According to r2SCAN meta-GGA, a substitutional Gd impurity at the Ta site (Gd_Ta) in Aurivillius-phase strontium bismuth tantalum oxide (space group Cmc2₁, #36) has a nearest-neighbor Gd-O distance (charge state 0) of 2.16 Å, a Δr(Gd) from the lattice site, q = 0 of 0.29 Å, a nearest-neighbor Gd-O distance (charge state -2) of 2.16 Å and a Δr(Gd) from the lattice site, q = -2 of 0.14 Å.